Simulation summary

- bixbyite In2O3 (Ia-3), S on O's site: HSE shortest S–In separation, defect charge 0 2.35 angstrom, sulfur displacement from the lattice site in the 0 charge state 0.22 angstrom